Q: What does r²SCAN give for ZnAu2O4 in P21/c?
A: The rigidity modulus is 46 GPa and the E-modulus is 122 GPa.